Simulation summary

MgZn$_{2}$Te$_{3}$ (Cc, No. 9) by derived from HSE06, and from the study of doping limits (r²SCAN, against HSE06's band edges) => span between the two doping limits 2.36 eV
BeSnP$_{2}$ (I$\bar{4}$2d, No. 122) by derived from HSE06, and from the study of doping limits (r²SCAN, against HSE06's band edges) => span between the two doping limits 1.74 eV
marcasite-type RuTe2 (Pnnm) by derived from HSE06, and from the study of doping limits (r²SCAN, against HSE06's band edges) => span between the two doping limits 2.36 eV
LaAuO2 (P63/mmc) by derived from HSE06, and from the study of doping limits (r²SCAN, against HSE06's band edges) => span between the two doping limits 2.10 eV